SevenNet-l3i5 (machine-learned potential) run on ordered Hf₀.₅Zr₁.₅S₃(010) (C2/m), film 21.3 angstroms in thickness finished: surface energy γ = 0.47 J/m2
r2SCAN run on ordered PbSn₂S₁.₅Se₁.₅(101̄0) (P3̄m1), film 3.6 angstroms in thickness finished: surface energy γ = 0.35 J/m2
HSE06 run on IrSiTe(010) (P2₁/c), film 12.5 angstroms in thickness finished: surface energy γ = 1.55 J/m2
HSEsol run on Ag2Cu3Al8 (Cmmm), (110) surface, 6.8 Å film (remark: doubtful: it includes the strain energy of another functional's geometry) finished: surface energy γ = 1.21 J/m2
PBEsol run on Cs2SnCl6 (P-3m1), (10-10) surface, 18.7 Å film finished: surface energy γ = 0.11 J/m2
HSEsol run on CrPd₄(001) (I4/m), film 5.8 angstroms in thickness (remark: not the ground state; doubtful: it includes the strain energy of another functional's geometry) finished: surface energy γ = 1.68 J/m2
r2SCAN run on RbScHgBr₆(112̄0) (P312), film 3.5 angstroms in thickness finished: surface energy γ = 0.11 J/m2
PBEsol run on Na₂PtS₂(010) (Immm), film 13.2 angstroms in thickness finished: surface energy γ = 0.39 J/m2
mBEEF run on Mg₈Au₃Sn₂(010) (Cmmm), film 20.5 angstroms in thickness (remark: doubtful: it includes the strain energy of another functional's geometry) finished: surface energy γ = 0.82 J/m2
PET-MAD-S 1.6+D3(BJ) (machine-learned potential) run on CaBiS₂Br(100) (C2/m), film 13.2 angstroms in thickness finished: surface energy γ = 0.49 J/m2
PET-OMat-S (machine-learned potential) run on Hf₂Ta₃(001) (C2/m), film 14.5 angstroms in thickness finished: surface energy γ = 1.95 J/m2
r2SCAN run on Au4Al3 (I4/mmm), (110) surface, 7.3 Å film finished: surface energy γ = 0.68 J/m2